First-principles data

We ran PBEsol+U on a two-dimensional structure of ZrNI (same cell size and shape as UNI) and found that its ionization energy is 6.20 eV. When a two-dimensional structure of BiOI (biaxial strain ε_∥ = +2.25%) is calculated with r2SCAN, the ionization energy is 6.76 eV.